Simulation summary

a-SiO2 with a surface OH coverage of 4.1 per nm², reaction O-H* + Hf(NMe2)4 → O-Hf(NMe2)3* + HNMe2 (Hf(NMe2)4 = tetrakis(dimethylamido)hafnium) at a full inhibitor layer of HCOOH (bound by HCOOH + OH* → CHO2* + H2O; 4.1 per nm²), less one molecule per cell,, in-plane cell area 1.45 nm², pressure of the gas 10 Pa by transition-state theory on HSE06-D3(BJ)//r2SCAN+rVV10 (remark: not checked against measurements; from a constrained structure, not a true saddle; one patch of a glass that a learned potential made; the slab has a lower form; with estimated vibrations) → Arrhenius activation energy of the reaction from the adsorbed state (250 °C) 0.15 eV, log10 of the rate constant of the reaction from the adsorbed state in s⁻¹ (250 °C) 11.7, log10 of the reverse rate constant in s⁻¹ (250 °C) 2.8, log10 of the reaction probability per collision (250 °C) -2.2
In-Ga-Zn oxide (amorphous, 2:1:2 metal atomic ratio), Zn atom (bonded to 4 O at 1.87 to 2.09 Å), pristine, quenched model 4 by r2SCAN with semicore states (remark: such values missed their lab check; a learned potential made the glass) → quadrupole coupling C_Q of ⁶⁷Zn 29.9 MHz
Al(N(CH3)2)(hfac) adsorbed on Al-terminated θ-CuAl2(001), hfac: hexafluoroacetylacetonate by RPBE//rev-vdW-DF2 (remark: the same calculation in rev-vdW-DF2 missed its lab check) → formation energy (against Al(s), CH4(g), NH3(g), H2O(g), HF(g) and H2(g)) 10.85 eV
amorphous InGaZnO4, O atom (bonded to 1 In and 3 Zn; to 1 In and 2 Zn without the defect; 2.60 Å from the defect) at interstitial H (charge -1; as H on metal; nearest metals Zn at 1.8 Å, Ga at 1.8 Å, In at 2.1 Å, In at 2.7 Å and Zn at 3.1 Å) by DFT-r2SCAN (remark: such values missed their lab check; a learned potential made the glass; usually not the lowest form at this charge) → quadrupole coupling C_Q of ¹⁷O -3.57 MHz, field-gradient asymmetry η 0.73
Mo (110), bare, (ethylcyclopentadienyl)(pyrrolyl)ruthenium adsorbed, in-plane cell area 1.12 nm², pressure of the gas 10 Pa by transition-state theory on r2SCAN+rVV10 (remark: the adsorbed molecule has a nearly broken bond) → log10 of the equilibrium fractional coverage by the intact molecule, ignoring reactions (250 °C) 0.0
N on O's site in amorphous In-Zn oxide (In:Zn = 2:1), at an O site originally bonded to Zn at 2.09 Å, In at 2.15 Å, In at 2.17 Å, In at 2.21 Å by DFT-r2SCAN (remark: a learned potential made the glass; not checked against measurements, and a related check on crystals missed; the RPA puts such levels lower in energy; one site in one model; in a larger cell the conduction band may take its electrons) → transition level below conduction band (+1/-1) 0.07 eV
bare Cu2O(111) surface, ordered monolayer of the amine C4H11N (R-NH2 → RNH2*, R = butyl), 3.23 molecules/nm², 1 per cell by optB88-vdW on rev-vdW-DF2 geometries (remark: not checked against measurements; a non-stoichiometric surface may be more stable; includes a rearrangement of the surface) → reaction energy per molecule (from the uncoated surface and the gas, negative if favourable) -2.12 eV
electron-induced fragmentation of a free Hf(OH) molecule into a singly charged hafnium cation, neutral OH and 2 outgoing electrons by B2GP-PLYP-D3(BJ)//ωB97X-D3(BJ) (remark: not checked against measurements; an atom's spin-orbit lowering may be too small) → thermochemical threshold energy at 0 K 12.17 eV
thermal ALD of CoAl on Al/Co-terminated CoAl(110) from Co(iPr-dad)2, then Al(CH3)2Cl, then H2, doses: 10 Pa for 2 s then 100 Pa for 10 s then 100 Pa for 10 s, with 5 s purges, iPr-dad: 1,4-diisopropyl-1,4-diazabutadiene by a mean-field microkinetic model on RPBE//rev-vdW-DF2 (worse than guessing on published processes) (remark: this model missed its lab check; the model has no sink for the precursor's carbon, so any that stays limits growth; no growth of CoAl; that may be false, as this functional puts deposition too far uphill; not yet steady) → net Al growth per cycle (400 °C) 0.00 atoms/nm², net Co growth per cycle (400 °C) 0.00 atoms/nm²
gaseous ZrCl3(NMe2), name: trichloro(dimethylamido)zirconium by r2SCAN-D4//ωB97X-D3(BJ) (remark: not checked against measurements) → vertical ionization energy 8.91 eV, vertical electron affinity 0.38 eV, adiabatic electron affinity 0.99 eV, anion vertical detachment energy 1.54 eV
added Ru atom in a-SiCN:H (H content 21 at.%), charge state 0, averaged over cells by r2SCAN+rVV10 on r2SCAN geometries (remark: not checked against measurements; the glass is a bond-switching model; an electronic state is unsure; the guest binds to a flaw of the glass in some cells; a lower path may be missing) → barrier to migrate 10 Å from its lowest site 5.60 eV
short-circuited metal-ferroelectric-metal capacitor with (001)-oriented Pca21 Hf0.5Zr0.5O2 and RuAl(110) electrodes, tFE = 8 cation layers, ordered alloy, RuAl (CsCl type) strained to match the FE, single domain, abrupt electrode/FE interfaces, P = 0 for cubic fluorite by PBEsol with a finer k-mesh on r2SCAN+rVV10 geometries (remark: the same calculation in HSE06 missed its lab check) → electron barrier (interface that the polarization points away from) 1.46 eV, electron barrier (interface that the polarization points toward) 1.33 eV, hole barrier (interface that the polarization points away from) 2.59 eV, hole barrier (interface that the polarization points toward) 2.71 eV
fragmentation of gas-phase MoBr2(CO)2⁺ to CO⁺ and neutral MoBr2(CO) by ωB97M-V//ωB97X-D3(BJ) (remark: not checked against measurements) → dissociation energy at 0 K 7.51 eV
molybdenum on the Co sublattice at the Σ11 (113)[1-10] symmetric tilt grain boundary in fluorite CoSi2, solute concentration per unit boundary area: 2.13 nm⁻² by DFT-r2SCAN → shortest Mo-Si distance 2.46 Å, shortest Mo-Co distance 2.83 Å, Bader charge of the Mo solute 0.17 e, expansion normal to the boundary, relative to the clean one 0.14 Å
(001)Si/Si4O5N2 structure, O atom (bonded to 2 Si at 1.64 to 1.67 Å with an angle of 119°; 0.3 Å from the defect's centre; 1.3 Å into the amorphous Si4O5N2 from the interface) at an N vacancy (charge +1; 1.0 Å into the amorphous Si4O5N2 from the interface) in a stack by HSE06 ΔSCF (remark: atoms' shifts narrowly missed their lab check; one small model of the interface; atoms move off their sites) → core-level O 1s binding-energy shift (relative to the mean line inside the amorphous Si4O5N2 without the defect) 0.19 eV
α-phase Al2O3(0001) surface after hydroxylation, with an areal density of bridging OH of 15.3 nm⁻², reaction O-H* + ZrCl4 → O-ZrCl3* + HCl (first ligand exchange), lateral cell area of 1.37 nm² by RPBE//r2SCAN+rVV10 (remark: not checked against measurements) → adsorption energy before reaction (negative if bound) -0.63 eV, reaction energy (from the separated reactants to the separated products, at the best site found) -0.56 eV
gaseous ZnEt(OH), name: ethyl(hydroxo)zinc by binary-encounter-Bethe (BEB) theory on Hartree-Fock orbitals with an ωB97M-V threshold (remark: not checked against measurements) → peak total electron-impact ionization cross section 9.95 Å², electron energy at the peak of the ionization cross section 84 eV
electron-impact fragmentation of CHFCl2 gas into the cation CHFCl⁺ and the atomic anion Cl⁻ by r2SCAN-D4//ωB97X-D3(BJ) (remark: not checked against measurements) → thermochemical threshold energy at 0 K 8.24 eV
B1 N1 [No. 216], C(i) defect by DD-RSH-CAM (remark: a lower state may be missing; this method missed its lab check) → transition level above valence band (+2/+1) 1.52 eV, transition level below conduction band (+2/+1) 5.03 eV, transition level above valence band (+1/0) 2.94 eV, transition level below conduction band (+1/0) 3.60 eV, transition level above valence band (0/-1) 4.61 eV, transition level below conduction band (0/-1) 1.94 eV
dissociative ionization of gas-phase CFCl2 by electron impact to give CFCl⁺ + Cl + 2e⁻ by CCSD(T)//ωB97X-D3(BJ) (remark: not checked against measurements) → thermochemical threshold energy at 0 K 12.59 eV
diamond cubic Si, (Se(Si)–Se(Si)) defect complex, charge 0, atom: Si with 3 Si at 2.32 to 2.34 Å and 1 Se at 2.41 Å, 2.4 Å from the defect by r2SCAN ΔSCF (remark: such values missed their lab check; one k-point can split like atoms by about 0.3 eV; the frozen core may make Si's shifts 10 to 20% too large; less sure, as charge may have moved towards the hole) → core-level Si 2p binding-energy shift (relative to the perfect crystal) 0.29 eV, final-state (screening) part of the Si 2p shift (relative to the perfect crystal) -0.35 eV
hydroxylated rutile SnO2(110), with 4.7 terminal OH and 4.7 bridging OH per nm², after adsorbing 4.7 HCl per nm², removal of one surface atom as H2O(g), A = 1.29 nm² per surface cell by HSE06//r2SCAN+rVV10 (remark: not checked against measurements; an upper bound; sensitive to the slab's thickness) → removal energy (at the easiest site found, with any ligands taken from the surface) 0.74 eV
amorphous indium gallium oxide with an atomic In:Ga ratio of 2:1, In atom (bonded to 5 O at 2.04 to 2.22 Å), pristine, quenched model 1 by LAK on r2SCAN geometries (remark: such values missed their lab check, which had only other elements; a learned potential made the glass) → quadrupole coupling C_Q of ¹¹⁵In 116 MHz
pair of bare Cu(111) and, as its reference, amorphous SiO2 with 4.1 OH/nm², initial uptake of (diisopropylamino)silane after the inhibitor aniline (100 Pa; a full layer wherever it stays), p_precursor = 10 Pa by transition-state theory on rev-vdW-DF2//r2SCAN+rVV10 (no better than guessing on published processes) (remark: this method missed its lab check on sticking probabilities; first steps on ideal surfaces, not a film's selectivity; one patch of a glass that a learned potential made; the reference surface relaxed to a lower form; the slab has a lower form; this approach missed its lab check on selectivity; uptake on Cu(111) is rough) → log10 of the uptake rate on Cu(111) over that on SiO2 (150 °C) 0.1, log10 of the uptake rate on Cu(111) over that on SiO2 (250 °C) 1.0, log10 of the uptake rate on Cu(111) over that on SiO2 (350 °C) 1.9